Computed values

| formula | space group | system | functional | remark | result |
|---|---|---|---|---|---|
| otherwise clean GaN(10-10) | - | band of the bend of GaH bonded to three N (mixed with the antisymmetric Ga-N stretch of NH bonded to three Ga; skeletal bend at NH bonded to three Ga; one mode per cell) at the reacting site before the step H* + H* → H2(g) (at two bonded surface atoms (Ga-H and N-H)), cell area 1.3 nm² | rev-vdW-DF2 | not checked against measurements | IR intensity per cell with the field normal to the surface 5.5 km/mol |
| wet-chemical oxidation of the Si-Si bond in the SiGe model cluster SiF3-Si(GeH3)3 by aqueous HO2⁻ | - | 1 M etchant, +3 explicit H2O, multi-step oxidation | ωB97M-V/C-PCM//B3LYP-D4 | this method missed its lab check | Gibbs free energy of association of the separated reactants into the reactant complex at 25 °C 20.5 kJ mol⁻¹; ΔG(separated reactants → intermediate adduct) at 25 °C -64.5 kJ mol⁻¹; free energy of the second transition state (Si–O bond forming, Si–Si and O–O bonds breaking, hydrogen transfer) with respect to the isolated reactants at 25 °C -26.9 kJ mol⁻¹; ΔG of the product complex vs. separated reactants (25 °C) -583.6 kJ mol⁻¹ |
| bare Ru(0001) following iodine adsorption, 5.3 × 10¹⁴ cm⁻² I added | - | reaction 1/2 I2(g) → I(surface), 0.76 nm² surface cell | RPBE//r²SCAN+rVV10 | r2SCAN+rVV10 missed its lab check | average reaction energy from zero to this coverage -1.83 eV; avg. reaction energy, initial coverage 4.0 nm⁻², final coverage as stated -1.77 eV |
| monoclinic HfO2(-111) hydroxylated to 2.3 bridged and 2.3 terminal OH groups/nm² | - | surface Hf atom (bonded to 6 O, and to Cl of the adsorbate; 1.6 Å below the adsorbate-free surface's top heavy atom; one of 2 alike) beside intact adsorbed AlMeCl2, at a coverage of 0.76/nm² | r²SCAN+rVV10 | a bond of the surface opens | shortest Hf-O bond distance 2.01 Å; longest Hf–O bond 2.27 Å; Hf(surface)-Cl(adsorbate) bond distance 2.58 Å |
| wurtzite AlN | P63mc | Y on Al's site next to a vacancy of Al, charge 0, spin 3/2, about Cs symmetry, nucleus: N with 3 Al at 1.87 to 1.89 Å, with the most spin, mean of 2 alike | r²SCAN on HSE06 geometries | in a test radical the isotropic part was over 25% off the all-electron value | a_iso(¹⁴N) 16.9 MHz; axial part b of the ¹⁴N hyperfine interaction (A∥ = a_iso + 2b) 12.0 MHz |
| second transition state in the aqueous cleavage of the Si-N bond of SiF3-NHSiH3 (a cluster model of silicon nitride) by acid hydrolysis with H3O⁺ | - | 1 further explicit water, etchant at 1 mol/L, associative path; at this point: H transfer | B3LYP-D4/C-PCM | - | Si–N distance to the leaving group 1.878 Å; unsigned wavenumber of the imaginary mode 156 cm^-1 |
| Ta substituting for Cu at the Σ5 (210)[001] symmetric tilt grain boundary in fcc Cu | - | one Ta atom per 0.14 nm² of boundary, pulled along its normal at 0 K with the lateral lattice held, 30-site bicrystal 3.6 Å across at its narrowest with boundaries 12 Å apart | r²SCAN | not checked against measurements | relative change in ideal tensile strength σ_max from the clean-boundary value 14.7 % |
| amorphous indium gallium zinc oxide with an atomic ratio of In:Ga:Zn = 2:1:2 | - | O atom (bonded to 1 In, 1 Ga and 2 Zn; 3.72 Å from the defect) at interstitial H (charge +1; as a hydroxyl; nearest metals Zn at 2.3 Å, Ga at 2.5 Å, Zn at 2.5 Å, In at 2.7 Å and Ga at 2.9 Å) | LAK on r²SCAN geometries | such values missed their lab check; a learned potential made the glass | ¹⁷O QCC (C_Q) 1.15 MHz |